SnSb3 (space group R-3m), +1% uniaxial strain along [11-20] by SevenNet-l3i5 (machine-learned potential) => energy relative to the unstrained structure 0.361 meV atom⁻¹, σ_uniaxial (tensile > 0) 0.366 GPa
Lu3InC (space group Pm-3m), +1.6% biaxial strain in the (110) plane, other dimensions held by r²SCAN (remark: doubtful) => energy relative to the unstrained structure 7.240 meV atom⁻¹
W2S2SeTe (space group P3m1), -2% (0001) biaxial strain by MACE-MPA-0+D3(BJ) (machine-learned potential) => energy relative to the unstrained structure 11.20 meV atom⁻¹, average in-plane stress (σxx + σyy)/2 (tensile > 0) -4.601 GPa
Al5Ni4Ti (space group P4/mmm), -2% (001) biaxial strain by MEAM (force field) (remark: doubtful: it relaxed to a cell whose proportions differ from the given one's by over 8%) => energy relative to the unstrained structure 3.295 meV atom⁻¹, average in-plane stress (σxx + σyy)/2 (tensile > 0) -1.698 GPa
VCo (space group Pm-3m), under uniaxial strain of +0.5% in the [110] direction by MEAM (force field) => energy relative to the unstrained structure 0.200 meV atom⁻¹, σ_uniaxial (tensile > 0) 1.130 GPa
W2TiS5Te (space group Cm), +1% biaxial strain in the (001) plane by GFN1-xTB (tight binding) (remark: doubtful: it relaxed to a cell whose proportions differ from the given one's by over 8%) => energy relative to the unstrained structure 1.399 meV atom⁻¹, average in-plane stress (σxx + σyy)/2 (tensile > 0) 1.224 GPa
SrBi2O4 (space group C2/m), -2% biaxial strain in the (100) plane by r²SCAN+D3(BJ) => energy relative to the unstrained structure 4.666 meV atom⁻¹, average in-plane stress (σxx + σyy)/2 (tensile > 0) -1.881 GPa
Mn3AlB4 (space group Pmmm), -1% biaxial strain in the (001) plane by SevenNet-l3i5 (machine-learned potential) (remark: doubtful: it relaxed to a cell whose proportions differ from the given one's by over 8%) => energy relative to the unstrained structure 2.029 meV atom⁻¹, average in-plane stress (σxx + σyy)/2 (tensile > 0) -3.816 GPa
PuPt2Si2 (space group P4/nmm), +1% biaxial strain in the (001) plane by PET-OMat-S (machine-learned potential) (remark: not the ground state) => energy relative to the unstrained structure 1.534 meV atom⁻¹, average in-plane stress (σxx + σyy)/2 (tensile > 0) 1.364 GPa
C10HgMn2O10 (space group P-1), +3% biaxial strain in the (010) plane by r²SCAN+rVV10 => energy relative to the unstrained structure 1.643 meV atom⁻¹, average in-plane stress (σxx + σyy)/2 (tensile > 0) 0.554 GPa
ZnCo4Si3 (space group R3), -2.4% (0001) biaxial strain, out-of-plane dimension fixed by r²SCAN (remark: doubtful) => energy relative to the unstrained structure 22.25 meV atom⁻¹
BaSnZrTiO6 (space group P4mm), -1.5% biaxial strain in the (001) plane by MACE-MPA-0 (machine-learned potential) => energy relative to the unstrained structure 3.047 meV atom⁻¹, average in-plane stress (σxx + σyy)/2 (tensile > 0) -2.189 GPa
Cd2HgZnTe4 (space group Cm), +3% shear strain between [001] and [010] by Stillinger-Weber (force field) => energy relative to the unstrained structure 1.768 meV atom⁻¹, τ 0.575 GPa
B1 TlCl, -2% (110) biaxial strain by GGA-PBEsol => energy relative to the unstrained structure 2.883 meV atom⁻¹, average in-plane stress (σxx + σyy)/2 (tensile > 0) -0.702 GPa
ZnAg2SiSSe3 (space group Cm), -2.4% (001) biaxial strain by r²SCAN => energy relative to the unstrained structure 2.967 meV atom⁻¹, average in-plane stress (σxx + σyy)/2 (tensile > 0) -0.776 GPa
Sr2SiCN4 (space group C2/m), -2.4% (001) biaxial strain by MACE-MPA-0 (machine-learned potential) => energy relative to the unstrained structure 4.109 meV atom⁻¹, average in-plane stress (σxx + σyy)/2 (tensile > 0) -1.508 GPa
In4Te3 (space group Pnnm), -4.5% (100) biaxial strain, out-of-plane dimension fixed by PET-OMat-S+D3(BJ) (machine-learned potential) => energy relative to the unstrained structure 35.82 meV atom⁻¹, average in-plane stress (σxx + σyy)/2 (tensile > 0) -4.534 GPa
AlScY2O6 (space group R-3), under uniaxial strain of +0.8% in the [0001] direction by DFT-LDA => energy relative to the unstrained structure 0.547 meV atom⁻¹, σ_uniaxial (tensile > 0) 1.981 GPa
MoTa6 (space group I4/mmm), -4.5% (110) biaxial strain by PET-OMat-S (machine-learned potential) => energy relative to the unstrained structure 55.89 meV atom⁻¹, average in-plane stress (σxx + σyy)/2 (tensile > 0) -12.96 GPa
chalcopyrite AlAgSe2, +1.6% axial strain along [110] at fixed cross-section by WC => energy relative to the unstrained structure 1.654 meV atom⁻¹, σ_uniaxial (tensile > 0) 1.507 GPa
GaIn3PAs3 (space group P3m1), +1.5% (0001) biaxial strain by MACE-MPA-0+D3(BJ) (machine-learned potential) => energy relative to the unstrained structure 4.561 meV atom⁻¹, average in-plane stress (σxx + σyy)/2 (tensile > 0) 1.789 GPa
MnCrSb2O8 (space group Cmmm), shear strain of +1.5% between the [010] and [100] directions by PET-OMat-S (machine-learned potential) => energy relative to the unstrained structure 0.247 meV atom⁻¹, τ 0.488 GPa
Sn3U (space group P4/mmm), +4.5% (110) biaxial strain, out-of-plane dimension fixed by SevenNet-0 (machine-learned potential) => energy relative to the unstrained structure 48.07 meV atom⁻¹, average in-plane stress (σxx + σyy)/2 (tensile > 0) 5.985 GPa
Zn4K2Cs2Sb3P (space group Cm), under uniaxial strain of +0.8% in the [001] direction by GGA-PBEsol => energy relative to the unstrained structure 0.414 meV atom⁻¹, σ_uniaxial (tensile > 0) 0.581 GPa
BaSeP2O8 (space group C2/m), -1.5% (001) biaxial strain by r²SCAN => energy relative to the unstrained structure 3.501 meV atom⁻¹, average in-plane stress (σxx + σyy)/2 (tensile > 0) -2.366 GPa
Cu5NiCo4 (space group Cm), +2.4% (100) biaxial strain, out-of-plane dimension fixed by EAM (force field) => energy relative to the unstrained structure 12.25 meV atom⁻¹, average in-plane stress (σxx + σyy)/2 (tensile > 0) 6.698 GPa
BiIn (space group P4/nmm), under uniaxial strain of -2% in the [110] direction by r²SCAN => energy relative to the unstrained structure 1.284 meV atom⁻¹, σ_uniaxial (tensile > 0) -0.696 GPa
CdMgTe2 (space group Amm2), under uniaxial strain of +3% in the [010] direction by PET-OMAD-S (machine-learned potential) => energy relative to the unstrained structure 2.289 meV atom⁻¹, σ_uniaxial (tensile > 0) 0.692 GPa
TiZrHfSe6 (space group P312), +0.5% (0001) biaxial strain by r²SCAN+D3(BJ) => energy relative to the unstrained structure 0.468 meV atom⁻¹, average in-plane stress (σxx + σyy)/2 (tensile > 0) 0.715 GPa
RhCs3F6 (space group C2/m), under uniaxial strain of -1% in the [010] direction by r²SCAN => energy relative to the unstrained structure 0.229 meV atom⁻¹, σ_uniaxial (tensile > 0) -0.242 GPa
hexagonal Li3Sb (space group P63/mmc), +3.6% (0001) biaxial strain by rSCAN => energy relative to the unstrained structure 12.41 meV atom⁻¹, average in-plane stress (σxx + σyy)/2 (tensile > 0) 2.688 GPa
Pt3Ir2Co5 (space group P3m1), +2.25% biaxial strain in the (0001) plane by PET-OMat-S (machine-learned potential) => energy relative to the unstrained structure 17.12 meV atom⁻¹, average in-plane stress (σxx + σyy)/2 (tensile > 0) 8.621 GPa